Calculated properties

Task: estimate the DFT-PBEsol result for migration of the calcium interstitial in hafnium(IV) oxide (HfO2) [Pca21] (path: the lowest for long-range travel along one line, charge +2) (remark: depends on the cell's size; not checked against measurements).
Answer: diffusion barrier 2.31 eV